H2Si2O3 (P321) | DFT (r2SCAN) | formation energy: -1.9 eV atom⁻¹
Sr2Gd2O5 (R3m) | DFT (r2SCAN) | formation energy: -3.3 eV atom⁻¹
FeScGeSe5 (P2_1/m) | r2SCAN+rVV10 | formation energy: -0.8 eV atom⁻¹
Ca3IrO5 (P-1) | DFT (r2SCAN) | formation energy: -2.4 eV atom⁻¹
InSb (R-3m) | r2SCAN+rVV10 | formation energy: -0.2 eV atom⁻¹ [experiment: InSb (F-43m): formation enthalpy = -7.44 kcal/mol (298 K)]
NaBaTiTaO6 (F-43m) | hybrid DFT (HSE06) | formation energy: -3.0 eV atom⁻¹
FeO3 (Im-3) | DFT (r2SCAN) | formation energy: -0.6 eV atom⁻¹
Ba2MoSnAs4 (P42/mcm) | DFT (r2SCAN) | formation energy: -0.6 eV atom⁻¹